Simulation summary

Crystal, Symmetry, System, Functional, Remark, Result
KSrNb2O6, "P4/mmm, tetragonal", -, PBEsol, -, compression modulus 191 GPa
PdCoO2 delafossite, -, +0.75% uniaxial strain along [1-100], HSE06, -, lowest zone-center optical phonon frequency (negative if imaginary) 171.7 cm-1
Ti4Pt4In2BiSb, "I-4, tetragonal", +3% uniaxial strain along [110], r2SCAN, -, "elastic strain energy 8.373 meV/atom; uniaxial stress (+ tensile, − compressive) 4.491 GPa"
Ba2SbBr, P4/mmm, -, MACE-MPA-0 (machine-learned potential), -, cell volume per atom 42.6 Å³/atom
Li4CuAsBrCl, "Imm2, orthorhombic", -, rev-vdW-DF2, -, cell volume per atom 22.1 Å³/atom
Sr2NiCuSb2, P-6m2, -, AM05, -, density of states within about 0.2 eV of the Fermi energy 0.548 states/eV per atom
Mg2InPN4, Pmn21, -, HSE06, doubtful, mh* (harmonic average over directions) 1.397 m₀
B4NPAs2, "Pm, monoclinic", -, r2SCAN, -, mean first-shell distance ⟨R⟩ for the B site 1.842 angstrom